Computed values

Q: What does HSEsol give for ordered BaZr0.5Ti0.5O3 [P4/mmm] (remark: doubtful: it includes the strain energy of another functional's geometry)?
A: The enthalpy of mixing ΔH_mix from the Pm-3m end members BaTiO3 and BaZrO3 is 8.423 meV per atom.